First-principles data

| Compound | Symmetry | System | Method | Remark | Result |
|---|---|---|---|---|---|
| Hf3ZrO8 | Pm | - | MACE-MPA-0 (machine-learned potential) | - | volume 10.2 Å³/atom |
| monoclinic ZnCd₃Mg₂Te₆ | Cm | - | HSE06 | - | calculated widest gap near the Fermi level 2.047 eV; calculated gap between filled and empty levels 2.047 eV |
| orthorhombic Ir₅WTi₆ | Cmmm | neutral Ir vacancy (site 1 of 3), 36-atom cell | HSE06 | - | density of states within about 0.4 eV of the Fermi level 0.426 states/eV per atom |
| tetragonal ordered Y₃In₀.₇₅Al₀.₂₅ | P4/mmm | substitutional Zn impurity at the In site (site 2 of 2), 1 in 6 | r2SCAN+rVV10 | - | density of states within about 0.4 eV of the Fermi level 1.147 states/eV per atom |
| L12 Co₃Ta | Pm3̄m | substitutional W impurity at the Ta site, 12.5% W | r2SCAN | - | lattice constant a 3.595 Å; mean distance from the doped site to its 12 nearest neighbours 2.516 Å; change in volume per atom -0.465 % |
| orthorhombic Pt₂MoSi₃ | Pmc2₁ | neutral Mo self-interstitial, 24-atom cell, from the pure elements | TM | doubtful: it includes the strain energy of another functional's geometry | formation energy 4.01 eV |
| cubic Pd₇Te | Fm3̄m | - | optB86b-vdW | - | density of states within about 0.4 eV of the Fermi level 1.260 states/eV per atom |
| trigonal InB₂P₂As | P3m1 | (112̄0) facet, 5.2 Å film | r2SCAN | - | surface energy 0.60 J/m2 |
| orthorhombic ordered Mg₀.₄Cd₀.₆Te | Imm2 | (100) facet, 6.9 Å film | WC | - | ionization potential 5.37 eV |
| SrCaMg4As2P2 | Cmmm | - | PBEsol | - | highest zone-centre vibration of the computed cell 388.3 cm⁻¹ |
| NbW3S6Se2 | P-6m2 | - | r2SCAN | - | density of states within about 0.4 eV of the Fermi level 0.211 states/eV per atom |
| orthorhombic Si₃C₂ | Imm2 | - | MS2 | doubtful: it includes the strain energy of another functional's geometry | formation energy 0.00 eV/atom |
| tetragonal gallium antimonide | I4̄m2 | (100) facet, 10.9 Å film | vdW-DF3-opt2 | - | density of states within about 0.2 eV of the Fermi level 0.374 states/eV per atom |
| rhombohedral ordered Cd₀.₅Hg₀.₅S₀.₅Te₀.₅ | R3m | neutral Cd antisite on the Hg site (next to 3 S and 1 Te), 32-atom cell, from the pure elements | r2SCAN | - | formation energy -1.03 eV |
| Cu₅NiPt₄ | - | (100) thin film, about 13 Å thick (on the ordered crystal's own axes) | r2SCAN | doubtful | work function 4.96 eV |
| MgZnBi | C2/m | sheet, 3 layers | rVV10 | - | work function 4.15 eV |
| YSc2InN4 | Imma | - | PBEsol | - | formation energy -1.43 eV/atom |
| tetragonal Ga₂NbTa₂ | P4/mbm | - | PBEsol | - | calculated band gap 0.00 eV |
| tetragonal Al₄CuMo | P4/mmm | - | PET-OMAD-S (machine-learned potential) | - | shear modulus (Hill average) 23.12 GPa; Young's modulus (Hill average) 64.53 GPa; elastic constant C11 109.6 GPa; elastic constant C12 107.7 GPa; elastic constant C13 86.51 GPa; elastic constant C33 146.8 GPa |
| YBa₂S₃ | - | (010) thin film, about 13 Å thick (on the ordered crystal's own axes) | HSE06 | - | density of states within about 0.2 eV of the Fermi level 0.334 states/eV per atom |
| monoclinic CsTeSe₃ | P2₁/c | (001) facet, 13.1 Å film | r2SCAN | - | calculated band gap 0.82 eV |
| trigonal Be₂MgP₂ | P3̄m1 | (112̄0) facet, 10.9 Å film | HSEsol | - | calculated smallest direct gap 1.741 eV |
| monoclinic MoCrY₂CSi₂ | Cm | (010) facet, 5.6 Å film | r2SCAN | doubtful | magnetic moment 0.19 μB/atom |
| alpha-Cu3V2O8 | P-1 | - | PBEsol | - | density of states within about 0.4 eV of the Fermi level 0.319 states/eV per atom; spin polarisation near the Fermi level -37.36 %; largest spin moment on one atom 0.505 μB |
| RhCo4Ga5 | P4/mmm | (110) surface, 4.1 Å film | PBEsol+DMFT | - | largest lasting moment of a d shell in the paramagnet 0.754 μB; largest instantaneous moment of a d shell 1.530 μB; mass enhancement of the quasiparticles 2.415 |
| RuIr3 | Pm-3m | (111) surface, 4.4 Å film | LDA | - | work function 5.30 eV |
| MgO2 | Pa-3 | Ni substituting for Mg, 1 in 16 | r2SCAN | - | lattice constant a 4.829 Å; mean distance from the doped site to its 6 nearest neighbours 2.054 Å; change in volume per atom -0.295 % |
| orthorhombic CuPtFe | Imm2 | - | PBEsol | - | volume 12.8 Å³/atom |
| hexagonal ZnIrNb | P6̄2m | substitutional Li impurity at the Zn site, 1 in 9 | PBEsol | - | substitution energy 0.65 eV |
| monoclinic SnPb₄S₄Se | C2/m | neutral S vacancy (next to 6 Pb), 30-atom cell | r2SCAN+rVV10 | - | calculated widest gap near the Fermi level 0.363 eV; calculated gap between filled and empty levels 0.363 eV |
| rhombohedral scandium(III) telluride | R3̄ | - | SevenNet-l3i5 (machine-learned potential) | - | bulk modulus 29 GPa |
| rhombohedral LaCaAsSe | R3m | neutral Se vacancy, 28-atom cell | r2SCAN | - | mean outward shift of the defect site's first shell of neighbours 0.097 Å; largest shift of a host atom 0.114 Å |